First-principles data

TiRuC (No. 189)
functional: r2SCAN
zz component of the Ti electric-field-gradient tensor in its principal axis system: -1.74 ×10²¹ V/m²
η_Q(Ti): 0.62
magnitude of the Ti quadrupole coupling constant: 10.4 MHz
maximum titanium nuclear quadrupole resonance (NQR) frequency: 2.13 MHz
zz component of the Ru electric-field-gradient tensor in its principal axis system: 3.37 ×10²¹ V/m²
η_Q(Ru): 0.05

Ba₂LaInTe₅ (No. 36)
functional: r²SCAN+rVV10 shifted to the HSE06 gap
refractive index along the a axis at 589 nm: 3.20
refractive index along the b axis at 589 nm: 2.94
index of refraction for c-polarized light (589 nm): 3.21

SrNiIn₂ (No. 63)
functional: r2SCAN
stiffness coefficient c44: 28.5 GPa
stiffness coefficient c55: 17.7 GPa
stiffness coefficient c66: 20.6 GPa

V₆Rh₅Pd (No. 6)
functional: r2SCAN
ρλ along the worst axis: 51.3 ×10⁻¹⁶ Ω m²
transport spin polarization P_t: -6 %

NiPtTeO₆ (No. 102)
functional: r²SCAN+U shifted to the HSE06 gap
computed energy difference ΔE (absorption onset minus band gap): 0.74 eV
E_onset (direct absorption, α = 10/μm): 3.45 eV
direct contribution to the absorption coefficient at 589 nm: 0.00 per μm
photovoltaic efficiency limit of a 0.5 μm film from direct optical transitions: 5.0 %

CaRu₂GeN (No. 63)
functional: r2SCAN
cell volume per atom: 15.4 Å^3/atom

Co2MoAl (P4/mmm)
functional: r2SCAN
number of electrons in occupied 3d states per Co atom: 7.8
DOS-weighted average of E − E_F over occupied Co 3d states: -2.54 eV
number of electrons in occupied 4d states per Mo atom: 5.3
DOS-weighted average of E − E_F over occupied Mo 4d states: -2.97 eV
number of electrons in occupied 3p states per Al atom: 2.5
DOS-weighted average of E − E_F over occupied Al 3p states: -4.38 eV

NaSrBiO₃ (No. 11)
functional: r2SCAN
cell volume per atom: 16.3 Å^3/atom

Li2BaMg(PO4)2 (P-3)
functional: r2SCAN
slope of E_g versus pressure: 89.0 meV/GPa
computed derivative of the band gap with respect to ln V: -8.33 eV
computed direct band gap deformation potential ∂E_g,dir/∂ln V: -8.11 eV
bulk modulus of elasticity: 93.6 GPa

LaPtO₃ (No. 57)
functional: r²SCAN shifted to the HSE06 gap
refractive index in the long-wavelength limit: 3.44
ε_inf: 11.8
long-wavelength birefringence: 2.114
optical anisotropy Δn (589 nm): 1.547
E_onset (direct absorption, α = 1/μm): 1.08 eV
computed energy difference ΔE (absorption onset minus band gap): 0.07 eV

Gd2V2O7 (P-1)
functional: r²SCAN+U shifted to the HSE06 gap
computed energy difference ΔE (absorption onset minus band gap): 0.11 eV
E_onset (direct absorption, α = 10/μm): 3.65 eV
direct contribution to the absorption coefficient at 589 nm: 0.00 per μm
photovoltaic efficiency limit of a 0.5 μm film from direct optical transitions: 6.9 %

CdBeSe₂ (No. 122)
functional: r2SCAN
zz component of the Cd electric-field-gradient tensor in its principal axis system: 5.23 ×10²¹ V/m²
η_Q(Cd): 0.00
zz component of the Be electric-field-gradient tensor in its principal axis system: -0.041 ×10²¹ V/m²
η_Q(Be): 0.00
magnitude of the Be quadrupole coupling constant: 0.053 MHz
maximum beryllium nuclear quadrupole resonance (NQR) frequency: 0.026 MHz

Fe₁₄CoGa (No. 65)
functional: r2SCAN
zz component of the Co electric-field-gradient tensor in its principal axis system: 4.66 ×10²¹ V/m²
η_Q(Co): 0.18
magnitude of the Co quadrupole coupling constant: 47.3 MHz
maximum cobalt nuclear quadrupole resonance (NQR) frequency: 10.1 MHz
zz component of the Ga electric-field-gradient tensor in its principal axis system: 1.60 ×10²¹ V/m²
η_Q(Ga): 0.69

K2Po(OH)6 (R-3)
functional: r2SCAN
energy above hull (E_hull): 5 meV/atom
atomization energy per atom: 3.58 eV per atom
mass per unit volume: 3.79 g/cm^3
formation enthalpy with spin-orbit coupling: -1.208 eV per atom

Ba₄MgSb₃O₁₂ (No. 229), 121Sb nuclear gamma resonance (NGR) spectrum
functional: r2SCAN
Sb IS vs. InSb: 3.82 mm/s
quadrupolar coupling constant at the Sb nucleus: 8.33 mm/s
zz component of the Sb electric-field-gradient tensor in its principal axis system: -19.0 ×10²¹ V/m²
η_Q(Sb): 0.00

C₆H₁₅NO₄ (No. 147)
functional: r²SCAN+rVV10
slope of E_g versus pressure: 123 meV/GPa
computed derivative of the band gap with respect to ln V: -2.21 eV
computed direct band gap deformation potential ∂E_g,dir/∂ln V: -2.31 eV
bulk modulus of elasticity: 18.0 GPa

La₄RhAg (No. 216)
functional: r2SCAN
closest La–Rh contact distance: 2.91 Å
shortest Ag–Ag distance: 3.18 Å
closest La–Ag contact distance: 3.42 Å

AgSc(SeO₄)₂ (No. 148)
functional: HSE06
computed band gap E_g: 4.63 eV

Y₈P₃NS₄ (No. 166)
functional: r2SCAN
formation energy from the elements: -2.08 eV per atom

MnP-type MoAs
functional: r2SCAN
magnitude of the As quadrupole coupling constant: 51.2 MHz
maximum arsenic nuclear quadrupole resonance (NQR) frequency: 26.2 MHz

LaPtAlN (P4/nmm)
functional: r2SCAN
color coordinate L*: 57
a*: 3
CIE 1976 b* coordinate: -8
CIE 1976 a,b chroma: 9

TlTi₂Br₆ (No. 12)
functional: r²SCAN+U+rVV10
number of electrons in occupied 6s states per Tl atom: 2.0
normalized first moment of the occupied Tl 6s projected density of states about the VBM: -4.89 eV
number of electrons in occupied 6p states per Tl atom: 0.8
number of electrons in occupied 3d states per Ti atom: 2.5
normalized first moment of the occupied Ti 3d projected density of states about the VBM: -2.13 eV
number of electrons in occupied 4p states per Br atom: 5.4

Ti₃O₃N₂ (No. 36)
functional: r²SCAN shifted to the HSE06 gap
E_onset (direct absorption, α = 1/μm): 3.19 eV
computed energy difference ΔE (absorption onset minus band gap): 0.07 eV
E_onset (direct absorption, α = 10/μm): 3.40 eV
direct contribution to the absorption coefficient at 589 nm: 0.00 per μm
photovoltaic efficiency limit of a 0.5 μm film from direct optical transitions: 2.8 %

C₃₂H₂₄Br₄N₈O₁₀Zn (No. 2)
functional: r²SCAN+rVV10
shear elastic modulus: 8.6 GPa
Young modulus: 22.5 GPa
Poisson's ratio: 0.31
mass per unit volume: 2.13 g/cm^3
bulk modulus of elasticity: 16.7 GPa
universal anisotropy index A^U: 5.3